Computed values

According to DFT (LDA), Ta₂CoNi₅Al₄ in No. 139 (remark: doubtful: it includes the strain energy of another functional's geometry) has a mixing enthalpy with respect to P4/mmm TaCo₃Al₂ and P4/mmm TaNi₃Al₂ of 7.072 meV per atom.